Computed values

transition-state theory on r²SCAN+rVV10 predicts that tetrakis(dimethylamido)hafnium adsorbed on a full inhibitor layer of C6H6 (bound by C6H6 → C6H6*; 2.5 per nm²), less one molecule per cell, on pristine Ru(0001) (1.57 nm² supercell) (remark: not checked against measurements; the inhibitors move aside, over an unknown barrier; with estimated vibrations) has a Arrhenius activation energy of molecular desorption (250 °C) of 1.17 eV, a log10 of the prefactor of molecular desorption in s⁻¹ (250 °C) of 23.6, a log10 of the rate constant of molecular desorption in s⁻¹ (150 °C) of 9.6 and a log10 of the rate constant of molecular desorption in s⁻¹ (250 °C) of 12.3.
transition-state theory on optB88-vdW//r²SCAN+rVV10 predicts that MoCl5 adsorbed on a full inhibitor layer of butyl(dimethylamino)dimethylsilane (bound by SiMe2(nBu)(NMe2) → SiC8H20N* + ½ H2; 2.0 per nm²) on pristine W(110) (1.48 nm² supercell) (remark: not checked against measurements; its electronic state is in doubt; the inhibitors move aside, over an unknown barrier; with estimated vibrations) has a Arrhenius activation energy of molecular desorption (400 °C) of 5.23 eV, a log10 of the rate constant of molecular desorption in s⁻¹ (250 °C) of -31.8, a log10 of the rate constant of molecular desorption in s⁻¹ (400 °C) of -20.5 and a log10 of the rate constant of molecular desorption in s⁻¹ (550 °C) of -13.4.
transition-state theory on optB88-vdW//r²SCAN+rVV10 predicts that H2O adsorbed on a full inhibitor layer of ethanol (bound by EtOH + OH* → C2H5O* + H2O; 4.1 per nm²) on amorphous TiO2 with 4.1 OH/nm² (1.46 nm² supercell) (remark: r2SCAN+rVV10 missed its lab check on layers' densities and losses; one patch of a glass that a learned potential made) has a Arrhenius activation energy of molecular desorption (250 °C) of 0.68 eV, a log10 of the rate constant of molecular desorption in s⁻¹ (150 °C) of 8.5, a log10 of the rate constant of molecular desorption in s⁻¹ (250 °C) of 10.1, a log10 of the rate constant of molecular desorption in s⁻¹ (350 °C) of 11.1 and a log10 of the rate constant of molecular desorption in s⁻¹ (450 °C) of 11.9.
transition-state theory on optB88-vdW//r²SCAN+rVV10 predicts that Mo(CO)6 adsorbed on a full inhibitor layer of trichloro(propyl)silane (bound by Si(nPr)Cl3 + H* → SiC3H7Cl2* + HCl; 2.6 per nm²) on a-Si3N4 surface bearing 4.3 NH2 groups and 4.3 NH groups per nm² (1.16 nm² supercell) (remark: not checked against measurements; one patch of a glass that a learned potential made; the slab has a lower form; with estimated vibrations) has a Arrhenius activation energy of molecular desorption (250 °C) of 0.70 eV, a log10 of the rate constant of molecular desorption in s⁻¹ (150 °C) of 8.1, a log10 of the rate constant of molecular desorption in s⁻¹ (250 °C) of 9.7 and a log10 of the rate constant of molecular desorption in s⁻¹ (350 °C) of 10.8.
transition-state theory on r²SCAN+rVV10 gives tris(dimethylamino)silane adsorbed on methylated amorphous SiO2 (a model of SiOCH), with 2.8 Si-CH3 and 1.4 OH per nm² (1.45 nm² cell) (remark: not checked against measurements; one patch of a glass that a learned potential made; the slab may have a lower form) a Arrhenius activation energy of molecular desorption (250 °C) of 0.78 eV, a log10 of the prefactor of molecular desorption in s⁻¹ (250 °C) of 18.5, a log10 of the rate constant of molecular desorption in s⁻¹ (150 °C) of 9.2, a log10 of the rate constant of molecular desorption in s⁻¹ (250 °C) of 11.0, a log10 of the rate constant of molecular desorption in s⁻¹ (350 °C) of 12.2 and a log10 of the rate constant of molecular desorption in s⁻¹ (450 °C) of 13.1.
transition-state theory on r²SCAN+rVV10 predicts that tetrakis(dimethylamido)hafnium adsorbed on a full inhibitor layer of butylphosphonic acid (bound by BuPO3H2 + OH* → PC4H10O3* + H2O; 5.4 per nm²), less one molecule per cell, on amorphous Al2O3 with 7.2 OH/nm² (1.11 nm² supercell) (remark: not checked against measurements; one patch of a glass that a learned potential made; the reference layer relaxed to a lower form; the slab has a lower form; with estimated vibrations) has a Arrhenius activation energy of molecular desorption (250 °C) of 0.80 eV, a log10 of the prefactor of molecular desorption in s⁻¹ (250 °C) of 19.1, a log10 of the rate constant of molecular desorption in s⁻¹ (150 °C) of 9.6, a log10 of the rate constant of molecular desorption in s⁻¹ (250 °C) of 11.4 and a log10 of the rate constant of molecular desorption in s⁻¹ (350 °C) of 12.6.
transition-state theory on r²SCAN+rVV10 gives methoxo(methyl)bis(methylcyclopentadienyl)hafnium adsorbed on a full inhibitor layer of acetic acid (bound by AcOH + OH* → C2H3O2* + H2O; 6.7 per nm²), less one molecule per cell, on amorphous HfO2 with 6.7 OH/nm² (1.19 nm² supercell) (remark: not checked against measurements; one patch of a glass that a learned potential made; with estimated vibrations) a Arrhenius activation energy of molecular desorption (250 °C) of 0.63 eV, a log10 of the prefactor of molecular desorption in s⁻¹ (250 °C) of 18.8, a log10 of the rate constant of molecular desorption in s⁻¹ (150 °C) of 11.2 and a log10 of the rate constant of molecular desorption in s⁻¹ (250 °C) of 12.6.
transition-state theory on optB88-vdW//r²SCAN+rVV10 gives Hf(NO3)4 adsorbed on a full inhibitor layer of acetylacetone (enol) (bound by Hacac → C5H7O2* + ½ H2; 2.7 per nm²), less one molecule per cell, on bare Cu(111) (1.48 nm² cell) (remark: not checked against measurements; with estimated vibrations) a Arrhenius activation energy of molecular desorption (250 °C) of 1.78 eV, a log10 of the rate constant of molecular desorption in s⁻¹ (150 °C) of -3.4, a log10 of the rate constant of molecular desorption in s⁻¹ (250 °C) of 0.6 and a log10 of the rate constant of molecular desorption in s⁻¹ (350 °C) of 3.4.
transition-state theory on rev-vdW-DF2//r²SCAN+rVV10 predicts that RuO4 adsorbed on a full inhibitor layer of 3-hexyne (bound by hexyne → C6H9* + ½ H2; 2.8 per nm²) on TiN (100), bare (1.78 nm² supercell) (remark: not checked against measurements; its electronic state is in doubt; with estimated vibrations) has a Arrhenius activation energy of molecular desorption (250 °C) of 3.68 eV, a log10 of the rate constant of molecular desorption in s⁻¹ (150 °C) of -26.0, a log10 of the rate constant of molecular desorption in s⁻¹ (250 °C) of -17.6 and a log10 of the rate constant of molecular desorption in s⁻¹ (350 °C) of -12.0.
transition-state theory on r²SCAN+rVV10 gives MoCl5 adsorbed on bare TiC(100) (1.21 nm² cell) (remark: not checked against measurements) a Arrhenius activation energy of molecular desorption (250 °C) of 4.25 eV, a log10 of the prefactor of molecular desorption in s⁻¹ (250 °C) of 19.4, a log10 of the rate constant of molecular desorption in s⁻¹ (150 °C) of -31.3, a log10 of the rate constant of molecular desorption in s⁻¹ (250 °C) of -21.5, a log10 of the rate constant of molecular desorption in s⁻¹ (350 °C) of -15.0 and a log10 of the rate constant of molecular desorption in s⁻¹ (450 °C) of -10.3.
transition-state theory on HSE06-D3(BJ)//r²SCAN+rVV10 predicts that MoO2Cl2 adsorbed on a full inhibitor layer of acetic acid (bound by AcOH + OH* → C2H3O2* + H2O; 3.4 per nm²) on amorphous WO3 with 4.1 OH/nm² (model of the native oxide on W) (1.46 nm² supercell) (remark: not checked against measurements; one patch of a glass that a learned potential made; with estimated vibrations) has a Arrhenius activation energy of molecular desorption (400 °C) of 0.97 eV, a log10 of the rate constant of molecular desorption in s⁻¹ (250 °C) of 8.5, a log10 of the rate constant of molecular desorption in s⁻¹ (400 °C) of 10.6 and a log10 of the rate constant of molecular desorption in s⁻¹ (550 °C) of 11.9.
transition-state theory on optB88-vdW//r²SCAN+rVV10 gives bis(tert-butylimido)bis(dimethylamido)molybdenum adsorbed on a full inhibitor layer of acetylacetone (enol) (bound by Hacac → C5H7O2* + ½ H2; 3.3 per nm²), less one molecule per cell, on pristine Mo(110) (1.54 nm² supercell) (remark: not checked against measurements; with estimated vibrations) a Arrhenius activation energy of molecular desorption (250 °C) of 1.02 eV, a log10 of the rate constant of molecular desorption in s⁻¹ (150 °C) of 7.5, a log10 of the rate constant of molecular desorption in s⁻¹ (250 °C) of 9.9 and a log10 of the rate constant of molecular desorption in s⁻¹ (350 °C) of 11.4.
transition-state theory on optB88-vdW//r²SCAN+rVV10 gives bis(cyclopentadienyl)ruthenium adsorbed on AlN(0001) slab in which three of every four top aluminum atoms carry NH2 and the fourth carries NH3 (1.00 nm² supercell) (remark: not checked against measurements; the polar slab has an unscreened field) a Arrhenius activation energy of molecular desorption (250 °C) of 0.54 eV, a log10 of the rate constant of molecular desorption in s⁻¹ (150 °C) of 9.8, a log10 of the rate constant of molecular desorption in s⁻¹ (250 °C) of 11.1, a log10 of the rate constant of molecular desorption in s⁻¹ (350 °C) of 11.9 and a log10 of the rate constant of molecular desorption in s⁻¹ (450 °C) of 12.4.